Computed values

Ag2InSeS2 in Cc, no. 9 (+2% biaxial strain in the (001) plane) was studied in PBEsol, where its V/N equals 24.6 A^3/atom.
TiNb3Co8 in P3m1, no. 156 was studied in PET-OMat-S (machine-learned potential), where its compression modulus equals 193 GPa.
Within SevenNet-0 (machine-learned potential), YIrAgAl5 in C2/m (+1% uniaxial strain along [010]) is found to have a strain-induced change in total energy of 0.383 meV atom⁻¹ and a σ (uniaxial, tension positive) of 0.693 GPa.
C5H5NO3S in P21/c, no. 14 (at 2 GPa) was studied in r2SCAN+rVV10, where its average electron effective mass equals 1.82 m_e.
BaSrCaRuO6 in F-43m, no. 216 was studied in r2SCAN (remark: not the ground state), where its unit-cell parameter a equals 8.272 angstrom, its crystal density equals 5.423 g/cm³ and its average nearest-neighbor distance equals 2.143 angstrom.
TaCo5Al4 in P4/mmm, no. 123 was studied in rMGGAC, where its D(E) averaged from about 0.2 eV below to about 0.2 eV above E_F equals 0.322 states/eV per atom.
In2SnC in P63/mmc, no. 194 was studied in MACE-MPA-0 (machine-learned potential), where its E_form equals 0.66 eV per atom.
Within HSE06, cobalt monoboride in P-6m2, no. 187 is found to have a calculated band gap E_g of 0.00 eV. In the lab, CoB (Pnma) shows a band gap of 0 eV (a metal, no gap).